{"compound": "fluorite ceria", "system": "point defect Er_{Ce}", "method": "DD-RSH-CAM", "remark": "this method missed its lab check", "maximum stable charge state, q_max [e]": 3, "lowest stable charge state [e]": -1}
{"compound": "galena (lead sulfide)", "system": "point defect As_{Pb}", "method": "r2SCAN+rVV10 with HSE06 band edges", "remark": "this method missed its lab check", "maximum stable charge state, q_max [e]": 1, "lowest stable charge state [e]": 0.00}